Ga4 In2 S5 Se1, nanosheet by HSE03 -> ionization potential 6.42 eV
Ag1 Bi1 Br5 Cs2 I1 (I4mm) by PBEsol -> density 5.081 g/cm³, mean distance to the nearest neighbour 3.021 Å, lattice constant a 7.939 Å, lattice constant c 11.50 Å, mean distance from Br to its 2 nearest neighbours 2.806 Å, mean distance from I to its 2 nearest neighbours 2.953 Å
Ga4C3 (R-3m) by PBEsol -> shear modulus (Hill average) 102.8 GPa, Young's modulus (Hill average) 250.3 GPa, elastic constant C11 324.3 GPa, elastic constant C12 107.7 GPa, elastic constant C13 55.70 GPa
C3 Ge2 Pb1 (P3m1), neutral antisite Pb on the Ge sublattice (Pb_{Ge}) (site 2 of 2), simulation box of 24 atoms by r²SCAN -> density of states within about 0.4 eV of the Fermi level 0.124 states/eV per atom